DFT results

- C2HCl5 [Pnma], +2.4% uniaxial strain along [001], other dimensions held: HSE06+D3(BJ) theoretical band gap 6.11 eV
- Sn₂SiPTe₂ [P4̄m2]: rVV10 formation enthalpy 0.17 eV atom⁻¹
- Sc₂InGaO₆ [R3̄], R3̄ atomic arrangement with 67% mixed pairs: PBEsol theoretical band gap 3.44 eV
- Ta2TiWCo8 [P-4m2], at 2 GPa: r2SCAN magnetic moment per atom 1.01 Bohr magnetons per atom
- Hf2ZrGeO8 [Pm]: MACE-MPA-0 (machine-learned potential) atomic volume 19.9 Å^3/atom
- Ti2Mn3Au [P63/mmc]: AM05 electronic density of states near the Fermi level (within about 0.4 eV) 1.024 states/eV per atom
- CdInPS [R3m]: r2SCAN Voigt–Reuss–Hill shear modulus 25.95 GPa, Young's modulus E in the Hill approximation 68.67 GPa, elastic constant C11 106.9 GPa, elastic constant C12 46.66 GPa, elastic constant C13 40.66 GPa
- InSbSTe₂ [Cm]: PBEsol atomic volume 27.8 Å^3/atom
- Li2TeCl6 [P-31m], P-31m order with 33% unlike pairs: PET-OMat-S+D3(BJ) (machine-learned potential) highest phonon frequency at q = 0 for the cell used in the calculation 266.6 cm-1, E − E(P3̄1m order, 67% unlike pairs) 365.1 meV atom⁻¹
- Ti₂MoGe₂Si₄ [C222], (100) in-plane biaxial strain of +1.5%, no out-of-plane cell relaxation: AM05 electronic density of states near the Fermi level (within about 0.2 eV) 0.320 states/eV per atom
- CrMoMn2Rh12 [I4/mmm]: PET-OMat-S (machine-learned potential) Voigt–Reuss–Hill shear modulus 131.0 GPa, Young's modulus E in the Hill approximation 328.0 GPa, elastic constant C11 330.8 GPa, elastic constant C12 153.8 GPa, elastic constant C13 167.7 GPa, elastic constant C33 348.4 GPa
- RbCoGaF6 [P-31c]: PBEsol magnetic moment per atom 0.33 Bohr magnetons per atom
- MgIn₇La₄Pt₂Li₂ [P1], (001) in-plane biaxial strain of -1.5%, no out-of-plane cell relaxation: PBEsol electronic density of states near the Fermi level (within about 0.4 eV) 0.613 states/eV per atom, total energy per atom referenced to zero strain 5.200 meV atom⁻¹, mean in-plane stress σ_∥ (positive = tensile) -2.499 GPa
- Bi₃PTe₆ [R3m]: r2SCAN+rVV10 ρ_calc 7.265 g/cm^3, ⟨d_NN⟩ 3.015 Å, lattice constant a 4.278 Å, unit cell dimension c 61.59 Å, mean bond length between the P site and its 6 nearest neighbours 2.896 Å
- CoNi2Ge [P4/mmm]: MS-B86bl electronic density of states near the Fermi level (within about 0.2 eV) 0.399 states/eV per atom, average band velocity magnitude at E_F 2.016 10⁵ m/s, near-E_F spin polarization -45.89 %, largest single-site spin moment (m_max) 0.839 Bohr magnetons
- CuAlOSe [P4/nmm], at 2 gigapascals: LDA electronic density of states near the Fermi level (within about 0.2 eV) 0.245 states/eV per atom